Relaxed structures from a DFT study of interstitial H in amorphous Sn-Zn oxide (Sn:Zn = 2:1)

They can include metastable forms and reference structures, such as a clean host or a free molecule. Learned potentials proposed many of the starting structures, and made any amorphous part.

A periodic cell (HO95Sn38Zn19, charge -1), relaxed in r2SCAN:
153
Lattice="12.3994 0 0 0 12.3994 0 0 0 12.3994" pbc="T T T"
O 6.236 1.506 0.031
O 1.584 5.818 0.096
O 1.057 8.971 0.061
O 7.63 8.356 0.167
O 10.935 11.196 0.229
Sn 5.051 12.268 0.204
Zn 9.553 7.601 0.307
O 8.518 5.919 0.536
O 10.281 3.74 0.578
O 3.58 10.763 0.606
Zn 0.408 7.165 0.726
O 3.325 1.069 0.876
O 3.538 3.821 1.029
O 0.81 3.361 1.191
O 11.125 8.068 1.192
O 8.374 10.726 1.218
O 8.719 1.264 1.268
Sn 11.977 9.864 1.353
O 1.145 11.268 1.459
O 11.527 1.28 1.605
O 6.003 6.459 1.624
O 3.293 8.223 1.617
O 7.388 3.739 1.8
Sn 9.89 12.126 1.755
Zn 6.85 1.601 1.936
Sn 2.078 5.003 1.891
Sn 5.396 4.375 1.968
Zn 7.456 9.176 2.062
O 5.804 12.171 2.064
Zn 9.357 3.134 2.158
Sn 2.541 9.983 2.266
Sn 8.014 5.656 2.507
O 5.471 9.314 2.501
O 0.787 6.333 2.65
Zn 3.396 1.867 2.819
O 3.859 5.584 2.82
Sn 0.422 2.255 2.862
O 8.22 7.596 2.936
O 0.811 9.158 2.937
O 10.756 10.636 2.856
O 5.236 2.539 2.963
Sn 4.611 7.481 3.034
O 9.658 4.882 3.204
O 1.653 0.785 3.324
H 10.045 2.366 3.377
O 2.144 3.519 3.389
O 9.122 0.073 3.616
Sn 5.583 10.925 3.709
O 3.398 11.089 3.708
O 6.444 5.2 3.753
O 7.542 10.003 3.99
Sn 0.887 7.559 4.243
O 11.931 3.08 4.325
O 2.984 7.919 4.322
Sn 9.403 10.773 4.547
Zn 9.139 1.773 4.576
O 6.313 0.088 4.689
O 7.524 2.752 4.704
O 5.708 7.63 4.74
O 3.717 1.452 4.925
Zn 10.297 5.443 4.881
Sn 7.759 7.995 4.86
Sn 2.33 0.046 5.046
Sn 5.684 1.949 5.034
O 9.619 8.85 5.088
Zn 2.469 4.155 5.201
O 11.471 6.994 5.304
O 8.468 6.182 5.419
O 1.416 6.043 5.544
Sn 7.157 4.649 5.566
O 5.181 10.443 5.714
O 0.674 8.922 5.796
O 10.975 10.922 5.948
Zn 3.255 6.873 5.951
O 10.308 1.436 6.126
O 5.503 3.63 6.084
O 0.672 0.665 6.209
Sn 11.981 2.531 6.213
O 8.422 11.666 6.241
O 11.132 4.453 6.428
O 3.568 5.135 6.418
Sn 11.133 8.832 6.438
Zn 5.232 8.632 6.457
O 1.421 3.257 6.556
O 7.172 8.817 6.584
O 2.461 11.291 6.615
Sn 6.335 11.684 6.77
Zn 2.179 9.386 6.942
O 6.191 1.255 6.953
Sn 0.039 5.827 6.995
O 8.248 3.915 7.113
O 6.359 5.859 7.275
Sn 10.051 12.205 7.278
O 3.598 8.164 7.411
Sn 4.809 4.576 7.836
Zn 7.383 2.371 7.943
O 11.656 7.434 7.959
O 9.881 9.425 7.975
Sn 1.034 11.999 7.995
O 3.727 2.873 8.206
O 12.065 2.398 8.298
O 4.725 11.813 8.296
O 8.774 7.143 8.431
Sn 7.761 8.967 8.436
O 1.16 10.038 8.466
O 7.253 10.955 8.457
O 9.082 1.257 8.573
Sn 1.677 3.144 8.565
O 0.987 5.085 8.565
Sn 7.89 5.325 8.56
O 11.487 12.038 8.664
O 2.105 1.055 8.875
O 5.767 8.742 8.992
O 6.379 3.891 9.097
Sn 4.24 1.123 9.22
O 9.597 4.445 9.293
O 4.07 5.722 9.293
Sn 10.447 2.595 9.435
Sn 4.016 7.672 9.476
Sn 10.373 7.991 9.518
Zn 7.65 0.058 9.571
O 6.292 1.372 9.664
Zn 4.986 10.52 9.725
O 1.932 7.457 9.904
O 8.654 9.091 10.257
Sn 1.199 9.286 10.402
O 11.556 9.306 10.397
O 3.409 9.461 10.4
O 1.877 3.702 10.518
Zn 1.653 5.641 10.484
O 7.705 5.808 10.543
Zn 11.239 11.536 10.69
O 4.295 2.547 10.769
O 11.466 3.785 10.767
O 0.935 11.297 10.777
O 3.775 12.346 10.936
O 10.731 1.267 11.019
Sn 6.273 3.024 11.008
O 8.789 11.868 10.962
O 8.321 3.018 11.079
O 10.403 6.677 11.077
Sn 9.532 4.813 11.383
O 4.957 7.482 11.385
O 6.05 10.854 11.455
Sn 7.941 10.233 11.75
Zn 8.792 1.272 11.775
O 1.149 1.457 11.815
Sn 2.76 2.701 12.001
Sn 6.58 6.528 12.036
O 5.805 4.588 12.217
Sn 2.042 12.064 12.21
Sn 11.781 2.512 12.312
Zn 3.965 8.877 12.28

A periodic cell (HO95Sn38Zn19, charge -1), relaxed in HSE06:
153
Lattice="12.3994 0 0 0 12.3994 0 0 0 12.3994" pbc="T T T"
O 6.209 1.502 0.026
O 1.585 5.813 0.112
O 7.628 8.354 0.149
O 1.058 8.98 0.063
O 10.938 11.193 0.242
Sn 5.04 12.266 0.2
Zn 9.561 7.585 0.298
O 8.507 5.916 0.541
O 10.265 3.733 0.553
O 3.568 10.773 0.608
Zn 0.434 7.182 0.758
O 3.323 1.066 0.869
O 3.52 3.799 1.033
O 0.773 3.372 1.209
O 11.132 8.082 1.177
O 8.381 10.708 1.205
O 8.715 1.24 1.272
Sn 11.98 9.867 1.361
O 1.148 11.264 1.468
O 11.526 1.281 1.598
O 6.008 6.457 1.63
O 3.308 8.248 1.634
O 7.371 3.752 1.805
Sn 9.882 12.11 1.756
Zn 6.838 1.596 1.919
Sn 2.072 4.991 1.89
Sn 5.392 4.38 1.967
Zn 9.346 3.153 2.148
Zn 7.454 9.17 2.058
O 5.791 12.159 2.052
Sn 2.541 9.993 2.267
Sn 7.994 5.661 2.512
O 5.476 9.31 2.527
O 0.817 6.335 2.672
Zn 3.398 1.891 2.813
O 3.863 5.592 2.777
Sn 0.415 2.245 2.851
O 8.204 7.592 2.944
O 0.824 9.151 2.938
O 10.752 10.628 2.851
O 5.239 2.554 2.965
Sn 4.605 7.482 3.045
O 9.641 4.902 3.192
O 1.659 0.801 3.325
H 10.055 2.368 3.355
O 2.134 3.527 3.384
O 9.148 0.061 3.621
Sn 5.591 10.93 3.704
O 3.401 11.084 3.708
O 6.44 5.195 3.761
O 7.549 10.008 3.996
O 11.944 3.044 4.325
Sn 0.899 7.562 4.257
O 2.985 7.895 4.332
Sn 9.405 10.766 4.55
Zn 9.145 1.776 4.564
O 6.313 0.095 4.671
O 7.528 2.761 4.713
O 5.708 7.635 4.735
O 3.736 1.447 4.919
Zn 10.292 5.471 4.866
Sn 7.75 7.998 4.858
Sn 2.345 0.061 5.032
Sn 5.699 1.95 5.029
O 9.609 8.849 5.087
Zn 2.456 4.157 5.203
O 11.48 7.005 5.282
O 8.45 6.185 5.409
Sn 7.152 4.652 5.574
O 1.411 6.061 5.583
O 5.211 10.459 5.71
O 0.661 8.913 5.814
Zn 3.245 6.87 5.989
O 10.96 10.906 5.952
O 10.326 1.447 6.12
O 5.528 3.606 6.108
O 0.686 0.677 6.197
Sn 11.994 2.537 6.211
O 8.439 11.669 6.245
O 11.152 4.457 6.406
O 3.609 5.123 6.376
Sn 11.12 8.812 6.425
Zn 5.237 8.647 6.452
O 1.425 3.256 6.568
O 7.178 8.795 6.591
O 2.447 11.301 6.585
Sn 6.358 11.69 6.76
O 6.224 1.243 6.933
Sn 0.035 5.819 7.005
Zn 2.17 9.399 6.951
O 8.242 3.932 7.123
O 6.359 5.839 7.281
Sn 10.07 12.228 7.255
O 3.602 8.178 7.414
Sn 4.806 4.572 7.828
Zn 7.378 2.381 7.946
O 11.628 7.407 7.942
O 9.878 9.375 7.963
Sn 1.045 12.015 7.967
O 3.723 2.879 8.224
O 12.065 2.409 8.292
O 4.735 11.838 8.299
Sn 7.759 8.963 8.437
O 7.25 10.947 8.437
O 8.743 7.132 8.471
O 1.213 10.086 8.497
O 9.106 1.257 8.569
Sn 1.677 3.143 8.569
O 0.987 5.076 8.562
Sn 7.873 5.315 8.576
O 11.503 12.036 8.63
O 2.103 1.059 8.864
O 5.769 8.743 8.995
O 6.362 3.896 9.106
Sn 4.239 1.128 9.229
O 9.566 4.405 9.314
O 4.065 5.743 9.253
Sn 10.462 2.586 9.438
Sn 4.024 7.679 9.478
Sn 10.364 7.983 9.509
Zn 7.647 0.058 9.551
O 6.288 1.383 9.658
Zn 4.982 10.524 9.717
O 1.945 7.469 9.915
O 8.658 9.119 10.246
Sn 1.208 9.292 10.409
O 11.577 9.277 10.363
O 3.419 9.454 10.407
O 1.889 3.693 10.514
Zn 1.657 5.643 10.492
O 7.686 5.779 10.559
Zn 11.268 11.55 10.702
O 4.295 2.543 10.77
O 11.462 3.768 10.767
O 0.933 11.288 10.82
O 3.764 12.359 10.942
O 10.735 1.268 11.018
Sn 6.263 3.025 11.013
O 8.751 11.876 10.971
O 8.291 3.019 11.107
O 10.369 6.662 11.055
Sn 9.503 4.803 11.38
O 4.968 7.47 11.381
O 6.04 10.855 11.463
Sn 7.926 10.233 11.744
Zn 8.791 1.275 11.78
O 1.153 1.467 11.843
Sn 2.767 2.692 11.994
Sn 6.579 6.52 12.047
O 5.79 4.584 12.228
Sn 2.043 12.071 12.228
Sn 11.774 2.516 12.316
Zn 3.968 8.87 12.282

A periodic cell (HO95Sn38Zn19, charge -1), relaxed in r2SCAN:
153
Lattice="12.3994 0 0 0 12.3994 0 0 0 12.3994" pbc="T T T"
O 1.092 9.076 0.021
O 1.724 5.932 0.092
O 7.699 8.363 0.181
O 10.882 11.145 0.172
Sn 5.058 12.3 0.176
Zn 9.586 7.571 0.273
O 10.32 3.759 0.634
O 8.54 5.891 0.555
O 3.55 10.796 0.566
O 3.332 1.033 0.7
Zn 0.495 7.22 0.71
O 1.007 3.396 0.902
O 3.547 3.752 1.126
O 11.164 8.044 1.136
O 8.328 10.789 1.229
Sn 11.961 9.853 1.287
O 1.108 11.419 1.343
O 8.69 1.35 1.403
O 11.442 1.164 1.578
O 6.05 6.501 1.628
O 3.284 8.351 1.649
Sn 9.859 12.128 1.718
O 7.27 3.731 1.77
Sn 2.018 4.986 1.886
Zn 6.733 1.659 1.977
Sn 5.323 4.436 1.97
O 5.819 12.21 2.031
Zn 9.284 3.086 2.102
Zn 7.534 9.146 2.075
Sn 2.504 10.119 2.285
Sn 7.985 5.619 2.501
O 5.573 9.329 2.47
Sn 0.79 0.988 2.643
O 0.739 6.366 2.613
O 3.842 5.692 2.747
O 0.805 9.171 2.832
O 10.701 10.581 2.773
Zn 3.165 2.132 2.865
O 5.098 2.584 3.011
O 8.308 7.547 2.955
Sn 4.606 7.563 3.012
O 9.497 4.588 3.305
O 2.077 3.744 3.512
O 9.375 0.179 3.657
Sn 5.628 10.958 3.666
O 3.506 11.092 3.699
O 6.427 5.212 3.755
H 0.578 3.096 3.913
O 7.624 10.052 3.97
O 0.867 11.865 3.957
O 12.293 2.394 4.112
Sn 0.89 7.588 4.192
O 2.983 7.974 4.316
Sn 9.5 10.789 4.509
O 6.306 0.167 4.634
O 7.467 2.709 4.634
O 5.723 7.688 4.722
Zn 10.268 5.461 4.818
O 3.533 1.379 4.875
Sn 7.784 8.002 4.861
Zn 8.735 1.397 5.018
Sn 5.527 1.978 4.995
O 9.643 8.863 5.094
Sn 2.283 12.256 5.236
Zn 2.531 4.279 5.263
O 11.459 6.97 5.256
O 8.471 6.163 5.394
Sn 7.15 4.616 5.542
O 1.434 6.112 5.524
O 0.657 8.937 5.737
O 5.247 10.5 5.692
Zn 3.273 6.944 5.932
O 5.401 3.697 5.993
O 10.948 10.916 6.004
O 11.274 4.333 6.126
O 8.435 11.918 6.119
O 10.333 1.417 6.165
Sn 12.067 2.381 6.152
Sn 11.151 8.816 6.45
O 0.713 0.593 6.502
O 1.454 3.23 6.508
Zn 5.247 8.704 6.451
O 3.504 5.243 6.567
O 7.199 8.838 6.575
Sn 6.353 11.758 6.763
O 6.162 1.334 6.899
Sn 0.028 5.768 6.911
O 2.558 11.237 6.879
Zn 2.12 9.341 6.966
O 8.221 3.891 7.095
O 6.378 5.848 7.244
Sn 10.051 12.187 7.338
O 3.625 8.21 7.417
Sn 4.821 4.612 7.855
O 11.606 7.353 7.907
Zn 7.359 2.375 7.997
O 9.902 9.412 7.983
O 3.746 2.905 8.193
O 12.061 2.438 8.279
Sn 1.046 11.929 8.25
O 4.859 11.869 8.298
O 8.748 7.152 8.424
Sn 7.772 9.007 8.434
O 0.934 9.895 8.399
O 7.452 11.039 8.351
Sn 1.67 3.145 8.53
O 0.95 5.074 8.507
O 9.075 1.269 8.596
Sn 7.884 5.327 8.559
O 11.428 12.053 8.779
O 2.147 1.085 8.944
O 5.779 8.845 8.973
O 6.373 3.92 9.106
Sn 4.259 1.174 9.211
O 9.565 4.413 9.28
Sn 10.471 2.587 9.444
O 4.179 5.764 9.353
Sn 4.043 7.709 9.469
Sn 10.364 7.947 9.498
Zn 7.621 0.074 9.608
O 6.308 1.437 9.653
Zn 4.923 10.575 9.755
O 1.949 7.428 9.866
O 8.658 9.13 10.25
Sn 1.149 9.221 10.345
O 3.359 9.471 10.36
O 1.886 3.728 10.46
Zn 1.68 5.64 10.484
O 7.701 5.839 10.545
O 11.539 9.187 10.459
O 0.986 11.303 10.554
Zn 11.107 11.677 10.719
O 4.253 2.534 10.822
O 11.431 3.795 10.789
O 3.863 12.256 10.813
Sn 6.213 3.084 11.035
O 8.748 11.932 11.028
O 10.66 1.324 11.094
O 10.385 6.636 11.055
O 8.263 3.091 11.159
Sn 9.534 4.79 11.388
O 4.996 7.588 11.383
O 6.063 10.865 11.452
O 1.086 1.392 11.715
Sn 7.941 10.241 11.759
Zn 8.674 1.343 11.861
Sn 2.637 2.747 12.038
Sn 6.577 6.56 12.033
Sn 2.103 12.06 12.012
O 5.726 4.665 12.201
Zn 3.914 8.905 12.284
O 6.309 1.501 12.397
Sn 11.811 2.542 12.372

A periodic cell (HO95Sn38Zn19, charge -1), relaxed in HSE06:
153
Lattice="12.3994 0 0 0 12.3994 0 0 0 12.3994" pbc="T T T"
O 1.089 9.083 0.037
O 1.725 5.935 0.104
O 7.698 8.361 0.164
O 10.892 11.15 0.183
Sn 5.047 12.296 0.172
Zn 9.591 7.556 0.265
O 10.31 3.749 0.611
O 8.53 5.884 0.565
O 3.543 10.803 0.569
O 3.33 1.03 0.685
Zn 0.512 7.239 0.738
O 1.002 3.413 0.882
O 3.541 3.746 1.129
O 11.164 8.062 1.128
O 8.347 10.772 1.216
Sn 11.963 9.859 1.298
O 8.693 1.335 1.408
O 1.115 11.414 1.354
O 11.443 1.164 1.571
O 6.054 6.492 1.633
O 3.305 8.37 1.659
Sn 9.859 12.119 1.718
O 7.256 3.737 1.78
Sn 2.021 4.991 1.879
Zn 6.721 1.649 1.964
Sn 5.321 4.437 1.968
O 5.806 12.194 2.02
Zn 9.266 3.101 2.079
Zn 7.53 9.143 2.069
Sn 2.505 10.119 2.275
Sn 7.966 5.622 2.508
O 5.576 9.323 2.501
Sn 0.785 0.997 2.631
O 0.768 6.375 2.63
O 3.849 5.7 2.717
O 0.817 9.173 2.839
O 10.701 10.584 2.775
Zn 3.162 2.157 2.869
O 5.101 2.597 3.016
O 8.285 7.542 2.962
Sn 4.599 7.563 3.026
O 9.489 4.608 3.283
O 2.067 3.768 3.503
O 9.367 0.157 3.653
Sn 5.628 10.961 3.665
O 3.504 11.08 3.693
O 6.423 5.202 3.764
H 0.592 3.105 3.903
O 7.624 10.054 3.978
O 0.863 11.893 3.952
O 12.311 2.409 4.114
Sn 0.896 7.591 4.206
O 2.978 7.955 4.323
Sn 9.492 10.78 4.51
O 6.3 0.172 4.619
O 7.471 2.716 4.648
O 5.719 7.686 4.723
Zn 10.263 5.47 4.804
O 3.548 1.38 4.869
Sn 7.77 8 4.858
Zn 8.727 1.382 5.008
Sn 5.541 1.98 4.988
O 9.629 8.858 5.084
O 11.465 6.977 5.227
Sn 2.289 12.277 5.199
Zn 2.509 4.288 5.263
O 8.455 6.161 5.383
Sn 7.143 4.618 5.553
O 1.428 6.129 5.557
O 5.278 10.509 5.691
O 0.638 8.923 5.761
O 5.425 3.668 6.021
Zn 3.263 6.949 5.965
O 10.922 10.895 6.008
O 10.352 1.434 6.14
Sn 12.078 2.399 6.142
O 11.287 4.343 6.119
O 8.448 11.926 6.133
Sn 11.126 8.784 6.429
O 0.718 0.615 6.477
O 1.454 3.234 6.521
O 3.549 5.231 6.52
Zn 5.258 8.714 6.457
O 7.209 8.804 6.585
O 2.546 11.257 6.828
Sn 6.359 11.763 6.765
O 6.188 1.322 6.881
Sn 0.028 5.76 6.918
Zn 2.12 9.36 6.963
O 8.21 3.904 7.107
O 6.374 5.827 7.256
Sn 10.086 12.224 7.308
O 3.628 8.224 7.421
Sn 4.812 4.607 7.852
O 11.577 7.32 7.882
Zn 7.345 2.385 8
O 9.901 9.351 7.972
O 3.737 2.906 8.214
Sn 1.059 11.95 8.198
O 12.057 2.449 8.27
O 7.425 11.022 8.341
O 4.853 11.893 8.298
Sn 7.774 9 8.437
O 1.02 9.95 8.444
Sn 1.667 3.144 8.537
O 0.958 5.067 8.499
O 8.718 7.136 8.466
O 9.104 1.267 8.584
Sn 7.863 5.315 8.577
O 11.455 12.048 8.743
O 2.14 1.079 8.937
O 5.781 8.839 8.974
O 6.351 3.921 9.118
Sn 4.253 1.177 9.228
O 9.53 4.375 9.299
O 4.162 5.783 9.317
Sn 10.48 2.584 9.443
Sn 4.051 7.718 9.473
Sn 10.359 7.924 9.487
Zn 7.635 0.076 9.579
O 6.303 1.441 9.652
Zn 4.926 10.582 9.749
O 1.97 7.443 9.881
O 8.664 9.156 10.241
O 11.578 9.114 10.427
Sn 1.169 9.228 10.366
O 3.375 9.466 10.376
O 1.892 3.721 10.459
Zn 1.703 5.644 10.492
O 7.683 5.807 10.562
O 0.955 11.296 10.623
Zn 11.216 11.73 10.743
O 4.245 2.53 10.829
O 11.418 3.785 10.787
O 3.852 12.259 10.816
Sn 6.2 3.079 11.042
O 10.349 6.615 11.038
O 8.7 11.947 11.044
O 10.673 1.325 11.083
O 8.237 3.088 11.185
Sn 9.507 4.777 11.387
O 5.011 7.569 11.379
O 6.048 10.852 11.472
O 1.086 1.395 11.732
Sn 7.931 10.245 11.753
Zn 8.669 1.341 11.866
Sn 2.63 2.745 12.043
Sn 6.581 6.548 12.046
Sn 2.103 12.065 12.032
O 5.722 4.655 12.212
Zn 3.943 8.905 12.288
O 6.278 1.498 12.397
Sn 11.811 2.55 12.368
